Computed values

compound, space group, case, functional, result
Re3TaTi, Fmm2, under an applied pressure of 5 GPa, AM05, DOS near E_F (about ±0.2 eV) 0.613 states/eV per atom
Zr2VSb, P4/mmm, -, WC, DOS near E_F (about ±0.2 eV) 0.792 states/eV per atom; mean Fermi velocity ⟨v_F⟩ 3.016 10⁵ m/s